Simulation summary

formula; case; theory; remark; diffusion activation energy of the defect (charge state +1, 100–400 °C) [eV]; log10 of the frequency factor D0 for diffusion in cm²/s, charge +1, 100–400 °C
H_i in amorphous InGaZnO4; 168-atom model no. 8; r2SCAN + transition-state theory; "a learned potential made the glass; the activation energy is too high, to judge by measurements; corrected for the glass's own relaxation"; 1.22; -2.5